Computed values

We ran DFT-r2SCAN on Ba2LiP (P6_3/mmc) and found that its largest atom-resolved magnetic moment is 0.03 μ_B, its volume magnetization μ_0M is 0.02 T, its magnitude of the spin polarization at the Fermi level is 5 % and its energy of the lowest non-ferromagnetic order relative to the ferromagnetic state is 38 meV per magnetic atom.